We ran harmonic transition-state theory on rev-vdW-DF2 on HCOOH* + O* -> HCOO* + OH* on Ru (10-15) (remark: this method missed its lab check on barriers; the barrier may be too low, as DFT didn't follow the whole path) and found that its lg(kf/s⁻¹) at 200 °C, site-normalised, unit coverages is 9.6, its lg(kf/s⁻¹) at 300 °C, site-normalised, unit coverages is 10.2, its lg(kf/s⁻¹) at 400 °C, site-normalised, unit coverages is 10.6 and its log10 of the reverse rate constant in s⁻¹ at 300 °C, per site at unit coverages is 2.2.
We ran harmonic transition-state theory on r2SCAN+rVV10//rev-vdW-DF2 on breakdown of CHCC already adsorbed on Al/Ir-terminated IrAl(110) into CH* and C2* (remark: the same calculation in rev-vdW-DF2 missed its lab check on barriers) and found that its log10 of the forward rate constant in s⁻¹ at 200 °C is 5.0, its log10 of the forward rate constant in s⁻¹ at 300 °C is 6.4, its log10 of the forward rate constant in s⁻¹ at 400 °C is 7.3 and its log10 of the reverse rate constant in s⁻¹ at 300 °C, per site at unit coverages is 2.2.
We ran harmonic transition-state theory on optB88-vdW//rev-vdW-DF2 on the decomposition SiClF* → SiF* + Cl* over Si-terminated PtSi(011), indexed with b < a < c (remark: the same calculation in rev-vdW-DF2 missed its lab check on barriers) and found that its log10 of the forward rate constant in s⁻¹ at 200 °C is 7.5, its log10 of the forward rate constant in s⁻¹ at 300 °C is 8.4, its log10 of the forward rate constant in s⁻¹ at 400 °C is 9.0 and its log10 of the reverse rate constant in s⁻¹ at 300 °C, per site at unit coverages is 5.4.
When surface-mediated loss of the CH3N(CH3)CH2C(CH3)O ligand, Cu(CH3N(CH3)CH2C(CH3)O)* → Cu* + CH3N(CH3)CH2C(CH3)O*, on Al-terminated θ-CuAl2(001) is calculated with harmonic transition-state theory on RPBE//rev-vdW-DF2 (remark: the saddle has no imaginary mode on a rigid slab), the log10 of the forward rate constant in s⁻¹ at 200 °C is 8.8, the log10 of the forward rate constant in s⁻¹ at 300 °C is 9.5 and the log10 of the forward rate constant in s⁻¹ at 400 °C is 10.0.
When the conversion of NH3* and Br* to NH2* and HBr* on the mixed Mo–N termination of β-Mo2N(001) is calculated with harmonic transition-state theory on r2SCAN+rVV10//rev-vdW-DF2 (remark: the same calculation in rev-vdW-DF2 missed its lab check on barriers; the program warned about an electronic state), the lg(kf/s⁻¹) at 200 °C, site-normalised, unit coverages is -8.8, the lg(kf/s⁻¹) at 300 °C, site-normalised, unit coverages is -5.3 and the lg(kf/s⁻¹) at 400 °C, site-normalised, unit coverages is -2.7.
We ran harmonic transition-state theory on r2SCAN+rVV10//rev-vdW-DF2 on the reaction ScBr2* + H* → ScBr* + HBr* on Al/Sc-terminated Al3Sc(111) (remark: the same calculation in rev-vdW-DF2 missed its lab check on barriers; no saddle was found on the path) and found that its lg(kf/s⁻¹) at 200 °C, site-normalised, unit coverages is -18.1, its lg(kf/s⁻¹) at 300 °C, site-normalised, unit coverages is -12.3, its lg(kf/s⁻¹) at 400 °C, site-normalised, unit coverages is -8.2 and its log10 of the reverse rate constant in s⁻¹ at 300 °C, per site at unit coverages is 12.2.
We ran harmonic transition-state theory on optB88-vdW//rev-vdW-DF2 on the reaction SiC* → C* + Si* on Si-terminated C54-TiSi2(111) (remark: the same calculation in rev-vdW-DF2 missed its lab check on barriers) and found that its log10 of the forward rate constant in s⁻¹ at 200 °C is 0.5, its log10 of the forward rate constant in s⁻¹ at 300 °C is 2.6 and its log10 of the forward rate constant in s⁻¹ at 400 °C is 4.2.
We ran harmonic transition-state theory on rev-vdW-DF2 on the reaction HCHO* → CH2* + O* on Co(0001) (remark: this method missed its lab check on barriers) and found that its log10 of the forward rate constant in s⁻¹ at 200 °C is 6.4, its log10 of the forward rate constant in s⁻¹ at 300 °C is 7.6, its log10 of the forward rate constant in s⁻¹ at 400 °C is 8.4, its log10 of the reverse rate constant in s⁻¹ at 300 °C, per site at unit coverages is 0.7 and its common logarithm of the reaction probability per molecule striking the surface from the gas at 300 °C is -0.4.
When RhCl(CO)2* + B* -> Rh(CO)2* + BCl* on Rh (111) is calculated with harmonic transition-state theory on rev-vdW-DF2 (remark: this method missed its lab check on barriers), the lg(kf/s⁻¹) at 200 °C, site-normalised, unit coverages is 8.4, the lg(kf/s⁻¹) at 300 °C, site-normalised, unit coverages is 9.2, the lg(kf/s⁻¹) at 400 °C, site-normalised, unit coverages is 9.7 and the log10 of the reverse rate constant in s⁻¹ at 300 °C, per site at unit coverages is 4.9.
When the dissociation of adsorbed CH2CH2OH into adsorbed CHCH2OH and H on Ir(111) is calculated with harmonic transition-state theory on optB88-vdW//rev-vdW-DF2 (remark: the same calculation in rev-vdW-DF2 missed its lab check on barriers), the log10 of the forward rate constant in s⁻¹ at 200 °C is 8.2, the log10 of the forward rate constant in s⁻¹ at 300 °C is 9.0, the log10 of the forward rate constant in s⁻¹ at 400 °C is 9.6 and the log10 of the reverse rate constant in s⁻¹ at 300 °C, per site at unit coverages is 7.5.
We ran harmonic transition-state theory on rev-vdW-DF2 on B–Br bond cleavage in adsorbed BBr on Mo(110), leaving B* and Br* (remark: this method missed its lab check on barriers) and found that its log10 of the forward rate constant in s⁻¹ at 200 °C is 11.5, its log10 of the forward rate constant in s⁻¹ at 300 °C is 11.6, its log10 of the forward rate constant in s⁻¹ at 400 °C is 11.7 and its log10 of the reverse rate constant in s⁻¹ at 300 °C, per site at unit coverages is 4.3.
We ran harmonic transition-state theory on r2SCAN+rVV10//rev-vdW-DF2 on the reaction RuF* + H* → Ru* + HF* on Ru/Si-terminated CsCl-type RuSi(110) (remark: the same calculation in rev-vdW-DF2 missed its lab check on barriers; the saddle is only one stage's, and another may be higher; DFT didn't follow the whole path) and found that its lg(kf/s⁻¹) at 200 °C, site-normalised, unit coverages is 3.4, its lg(kf/s⁻¹) at 300 °C, site-normalised, unit coverages is 5.4, its lg(kf/s⁻¹) at 400 °C, site-normalised, unit coverages is 6.7 and its log10 of the reverse rate constant in s⁻¹ at 300 °C, per site at unit coverages is 12.7.